First-principles data

Calculations on the La_{Fe} defect in rhombohedral BiFeO3 (space group No. 161) (1 in every 6 substituted) with r2SCAN+rVV10 yield a net μ_spin per cell of 5 Bohr magnetons and a largest local magnetic moment (spin contribution) of 4.034 Bohr magnetons.
Calculations on the N_{O} defect (site 1 of 4) in ScTaO4 (space group No. 7) (6.25% N-doped) with WC yield a net μ_spin per cell of 1 Bohr magnetons and a largest local magnetic moment (spin contribution) of 0.592 Bohr magnetons.